Simulation summary

Calculations on Ge$_2$As$_2$Te$_5$ (space group P$\bar{3}$m1, no. 164) with r2SCAN+D4 yield a theoretical band gap of 0.3 eV.